Simulation summary

Crystal  Symmetry  System  Method  Remark  Result
alpha-quartz silicon(IV) oxide  -  gallium-on-silicon substitution (Ga_Si), net spin 1 μB at charge 0 and 0 μB at charge -1  HSE06  such barriers missed their lab check, and real ones can be far lower  Eb (Marcus), hole capture, q = -1 0.00 eV
germanium (Ge)  -  substitutional nitrogen (N_Ge), net spin 0 μB at charge +1 and 1 μB at charge 0  HSE06  such barriers missed their lab check, and real ones can be far lower  electron capture barrier from Marcus theory (initial charge state +1) 1.63 eV; classical barrier to hole trapping by the defect in charge state 0, from configuration-coordinate curves 0.56 eV; Eb (Marcus), hole capture, q = 0 0.63 eV
β-trisilicon tetranitride  P6_3/m  arsenic-on-nitrogen substitution (As_N), on the N site with 3 Si neighbours at a mean 1.73 Å, net spin 0 μB at charge +2 and 1 μB at charge +1  DD-r²SCAN  one charge is never the lowest (negative U); other motions may carry the capture; such barriers missed their lab check, and real ones can be far lower  Eb (Marcus), hole capture, q = +1 0.03 eV
wurtzite GaN  P63mc  vacancy of N next to interstitial H, net spin 1 μB at charge +1 and 0 μB at charge 0  HSE06  one charge is never the lowest (negative U); such barriers missed their lab check, and real ones can be far lower  electron capture barrier from Marcus theory (initial charge state +1) 0.00 eV; classical barrier to hole trapping by the defect in charge state 0, from configuration-coordinate curves 0.39 eV; Eb (Marcus), hole capture, q = 0 0.23 eV
baddeleyite-type hafnium(IV) oxide  -  copper-on-hafnium substitution (Cu_Hf), net spin 2 μB at charge -1 and 1 μB at charge -2, in a metastable form at charge -1  r2SCAN  one vibration describes it poorly; from an extrapolated curve; such barriers missed their lab check, and real ones can be far lower  electron capture barrier from Marcus theory (initial charge state -1) 0.86 eV
4H-SiC  P63mc  Mn on Si's site, on the quasi-cubic site of Si, net spin 3 μB at charge 0 and 4 μB at charge -1  r2SCAN  the carrier changes its orbital on the way; such barriers missed their lab check, and real ones can be far lower  electron capture barrier from Marcus theory (initial charge state 0) 0.50 eV; Eb (Marcus), hole capture, q = -1 0.89 eV
aluminium nitride (AlN)  -  cadmium-on-aluminum substitution (Cd_Al), net spin 1 μB at charge 0 and 0 μB at charge -1  DD-r²SCAN  such barriers missed their lab check, and real ones can be far lower  Eb (Marcus), hole capture, q = -1 0.26 eV
diamond cubic Si  Fd-3m  interstitial Mn, net spin 4 μB at charge +1 and 3 μB at charge 0  r2SCAN  such barriers missed their lab check, and real ones can be far lower  electron capture barrier from Marcus theory (initial charge state +1) 0.19 eV; Eb (Marcus), hole capture, q = 0 0.53 eV
monoclinic gallium sesquioxide  -  gallium-site vacancy (V_Ga), on the Ga site with 4 O neighbours at a mean 1.84 Å, net spin 2 μB at charge -1 and 1 μB at charge -2, in a metastable form at charge -2  HISS  one charge is never the lowest (negative U); the host also self-traps holes; such barriers missed their lab check, and real ones can be far lower  Eb (Marcus), hole capture, q = -2 0.38 eV
zinc blende SiGe  -  antimony-hydrogen pair (Sb_Si–H_i), an ordered alloy, net spin 0 μB at charge +2 and 1 μB at charge +1, in a metastable form at charge +1  HISS  one charge is never the lowest (negative U); the pair isn't bound at some charges; such barriers missed their lab check, and real ones can be far lower  electron capture barrier from Marcus theory (initial charge state +2) 0.68 eV; classical barrier to hole trapping by the defect in charge state +1, from configuration-coordinate curves 1.10 eV; Eb (Marcus), hole capture, q = +1 1.18 eV
monoclinic zirconium(IV) oxide  -  zirconium-site vacancy (V_Zr), net spin 1 μB at charge -1 and 0 μB at charge -2, in a metastable form at charge -1  HISS  one charge is never the lowest (negative U); the host also self-traps holes; such barriers missed their lab check, and real ones can be far lower  Eb (Marcus), hole capture, q = -2 0.11 eV
alpha-aluminum(III) oxide  R-3c  bromine-on-oxygen substitution (Br_O), net spin 1 μB at charge +4 and 2 μB at charge +3, in a metastable form at charge +3  HSE06  it has rearranged away from the named sites; one charge is never the lowest (negative U); the spin is unsure; an unsure charge correction; such barriers missed their lab check, and real ones can be far lower  electron capture barrier from Marcus theory (initial charge state +4) 2.30 eV; classical barrier to hole trapping by the defect in charge state +3, from configuration-coordinate curves 0.08 eV; Eb (Marcus), hole capture, q = +3 0.07 eV